DFT results

Crystal; System; Functional; Remark; Ge 3d5/2 BE (vs. E_vac of the adsorbate-free surface, one-point calibration to experiment) [eV]; ΔEB(Ge 3d5/2) relative to the substrate line [eV]
dimerized Ge(100) (2×1) fully covered by OH/H pairs, one per dimer, with the OH groups in line along one side of the row; "surface Ge atom (bonded to 3 Ge, and to N of the adsorbate; 1.6 Å below the adsorbate-free surface's top heavy atom) beside reacted Hf(NMe2)4 (turned into C8H26HfN4O (with H2O from the slab, on Ge and O)), coverage 0.78 × 10¹⁴ cm⁻²"; HSE06 ΔSCF on r2SCAN+rVV10 geometries; "its lab check passed, but had no case like this; a 3p hole stands in for the 3d one; other products may be lower"; 34.42; 0.47